DFT results

Task: estimate the r2SCAN+rVV10 result for the (102) surface of CdSnAsP (I212121).
Answer: surface formation energy 0.8 J m⁻²

Task: estimate the r²SCAN result for the (01-12) surface of Ba2BiCdO6 (R-3).
Answer: surface formation energy 0.7 J m⁻²

Q: What does r²SCAN give for the (111) facet of orthorhombic Pd₂NiTi (Cmcm) (no spin)?
A: The surface formation energy is 2.1 J m⁻².

Task: estimate the r²SCAN result for the (311) facet of orthorhombic YNaB₈ (Cmmm).
Answer: surface formation energy 1.9 J m⁻²

Q: What does r²SCAN give for the (111) facet of tetragonal GaTl₂Mg₅ (I4/mcm)?
A: The surface formation energy is 0.6 J m⁻².

Q: What does r²SCAN give for the (0001) facet of hexagonal IrBa₃N₃ (P6₃/m)?
A: The surface formation energy is 0.5 J m⁻².

Q: What does r²SCAN give for the (110) facet of tetragonal W₂MgO₆ (P4₂/mnm)?
A: The surface formation energy is 0.8 J m⁻².

Task: estimate the r2SCAN+U result for the (0001) surface of Ni2Mn2Cr2O9 (P-3c1) (remark: may be polar).
Answer: surface formation energy 1.7 J m⁻²

Q: What does r2SCAN+rVV10 give for the (010) facet of monoclinic AuIr₉Zr₁₀Ge₂Sb₈ (Cm)?
A: The surface formation energy is 1.9 J m⁻².

Task: estimate the PBEsol result for the (0001) facet of hexagonal RhTi₃Hf₂Sb₃ (P6₃/mcm).
Answer: surface formation energy 1.4 J m⁻²

Task: estimate the r²SCAN result for the (11-23) facet of trigonal Ti₆ON (P-31c).
Answer: surface formation energy 2.2 J m⁻²

Task: estimate the r²SCAN result for the (211) surface of CaCl2 (Fm-3m).
Answer: surface formation energy 0.3 J m⁻²